hexagonal WSTe in P6_3mc was studied in r²SCAN+rVV10, where its calculated band gap Eg equals 0.6 eV.